Computed values

When orthorhombic SnSiO4 in Cmmm, no. 65 is calculated with DFT-r2SCAN, the theoretical energy band gap is 2.99 eV.